Calculated properties

formula & space group & theory & cell volume per atom [Å3/atom] \\
\hline
Ga2SbP & Pna21 & r2SCAN+rVV10 & 23.9 \\
Sc2Se2S & R-3m & r2SCAN+rVV10 & 22.9 \\
Ta$_2$Si$_2$N$_5$ & P6$_3$/mmc, #194 & r2SCAN & 10.8 \\
Sn$_{12}$GdSr$_2$RbO$_{16}$ & P3, #143 & r2SCANh & 18.8 \\
Mg3Pd4Sb & Im-3m & r2SCAN & 16.3 \\
CaSr$_5$Si$_2$O$_{10}$ & P4cc, #103 & HSE06 & 14.9 \\
GdIn11Ge6Te35Se & P1, #1 & r2SCAN+rVV10 & 36.0 \\
HgTeO$_3$ & P$\bar{1}$, #2 & r2SCAN & 15.9 \\
Nb$_8$SnCa$_7$F$_{48}$ & P1, #1 & r2SCAN & 18.5 \\
MgBi$_2$O$_6$ & P$\bar{3}$1m, #162 & r2SCAN & 12.9 \\
Pd3AuNb2Te12 & Pm & r2SCAN+rVV10 & 25.9 \\
Ba3O2 & R-3m & r2SCAN+rVV10 & 27.6 \\
ordered Mg$_{0.5}$Zn$_{0.5}$P$_2$ & P4$_1$, #76 & LAK & 21.8 \\
ZnTi$_2$O & P6$_3$/mmc, #194 & r2SCAN & 12.8 \\
Zr$_2$Pa$_3$N$_5$ & R$\bar{3}$m, #166 & r2SCAN & 13.8 \\
MgIn4Sn & P-6m2 & r2SCAN+rVV10 & 25.0 \\
Sc$_{16}$Ni$_4$CsGe$_4$Te$_{16}$ & P$\bar{6}$m2, #187 & r2SCAN+rVV10 & 27.7 \\
Pt$_2$NiMo$_3$ & Pmma, #51 & r2SCAN & 14.5 \\
GaSbO4 & P21212 & r2SCAN+rVV10 & 10.5 \\
Sc$_2$O$_2$Te & I4/mmm, #139 & r2SCAN+rVV10 & 16.1 \\
Al$_6$ZnAs$_4$S$_4$ & I$\bar{4}$m2, #119 & r2SCAN+rVV10 & 22.1 \\
Hf$_{12}$C$_8$Sb$_8$Te & R3m, #160 & r2SCAN & 20.9 \\
BiW2O6 & C2/c & r2SCAN & 12.7 \\
Zn$_2$I$_3$F & Cmc2$_1$, #36 & HSE06 & 44.3 \\
VAg$_2$LaO$_5$ & I4/mcm, #140 & PBEsol & 14.2 \\
AlMoSi & C2, #5 & r2SCAN & 14.2 \\
LuLaCaO$_4$ & Pnma, #62 & PBE0 & 14.3 \\
ordered Ga$_{0.5}$Al$_{0.5}$N & P3m1, #156 & r2SCAN & 10.9 \\
AlGa$_2$Te$_3$ & C2/m, #12 & r2SCAN+rVV10 & 31.0 \\
Chevrel-phase Mo$_6$KS$_8$ & - & r2SCAN & 19.7 \\
Mo$_3$N$_2$ & R$\bar{3}$m, #166 & r2SCAN & 11.2 \\
Ta$_3$Zr$_6$Li$_2$C$_6$O$_6$ & C2/m, #12 & r2SCAN & 12.0 \\